Simulation summary

When a neutral Cu vacancy in Zr4PtCu in P4/mmm (24-atom cell, from the pure elements) is calculated with SevenNet-0 (machine-learned potential), the defect formation energy is 1.14 eV.

When a $\mathrm{V_{S}}^{0}$ center in AuAlS$_{2}$ in No. 166 (cell size N$_{atoms}$ = 64) is calculated with DD-r2SCANH, the computed maximum gap around the Fermi energy is 2.954 eV and the computed highest occupied to lowest unoccupied eigenvalue gap is 2.954 eV.